First-principles data

a 3-layer stack of InSe in AbbA BccB AbbA stacking, sites lettered from the bottom, anions in capitals, doped by two symmetric gates, carriers at 300 K, atoms held fixed, steps are vacuum above minus below, each extrapolated to the plane midway between the outermost atoms by r2SCAN+rVV10 (remark: this method missed its lab check) => electrostatic potential step with 3×10¹³ holes per cm² 0.1 mV, electrostatic potential step with 1×10¹³ holes per cm² 0.0 mV, electrostatic potential step with 0.3×10¹³ holes per cm² 0.0 mV, electrostatic potential step with no carriers 0.0 mV, electrostatic potential step with 0.3×10¹³ electrons per cm² 0.0 mV, electrostatic potential step with 1×10¹³ electrons per cm² 0.0 mV
4-layer MoS₂ with AbA BcB CaC AbA stacking, stacking order: bottom → top, anions: uppercase, doping: symmetric dual gate, carrier temperature: 300 K, geometry: fixed, step: top vacuum − bottom vacuum, each extrapolated to midway between the outermost atoms by r2SCAN+rVV10 (remark: this method missed its lab check) => electrostatic potential step with 3×10¹³ holes per cm² -53.5 mV, electrostatic potential step with 1×10¹³ holes per cm² -113.4 mV, electrostatic potential step with 0.3×10¹³ holes per cm² -149.0 mV, electrostatic potential step with no carriers -166.9 mV, electrostatic potential step with 0.3×10¹³ electrons per cm² -109.7 mV, electrostatic potential step with 1×10¹³ electrons per cm² -49.7 mV
4-layer stack of H-MoTe2 in AbA BcB CaC AbA stacking, stacking order: bottom → top, anions: uppercase, doping: symmetric dual gate, carrier temperature: 300 K, geometry: fixed, step: top vacuum − bottom vacuum, each extrapolated to midway between the outermost atoms by LDA (remark: the same calculation in r2SCAN+rVV10 missed its lab check) => electrostatic potential step with 3×10¹³ holes per cm² -68.0 mV, electrostatic potential step with 1×10¹³ holes per cm² -132.4 mV, electrostatic potential step with 0.3×10¹³ holes per cm² -182.4 mV, electrostatic potential step with no carriers -209.1 mV, electrostatic potential step with 0.3×10¹³ electrons per cm² -191.1 mV, electrostatic potential step with 1×10¹³ electrons per cm² -153.6 mV
4-layer WSe₂ with AbA BcB CaC AbA stacking, stacking order: bottom → top, anions: uppercase, doping: symmetric dual gate, carrier temperature: 300 K, geometry: fixed, step: top vacuum − bottom vacuum, each extrapolated to midway between the outermost atoms by LDA (remark: the same calculation in r2SCAN+rVV10 missed its lab check) => electrostatic potential step with 3×10¹³ holes per cm² -75.6 mV, electrostatic potential step with 1×10¹³ holes per cm² -142.9 mV, electrostatic potential step with 0.3×10¹³ holes per cm² -180.0 mV, electrostatic potential step with no carriers -198.4 mV, electrostatic potential step with 0.3×10¹³ electrons per cm² -178.5 mV, electrostatic potential step with 1×10¹³ electrons per cm² -138.0 mV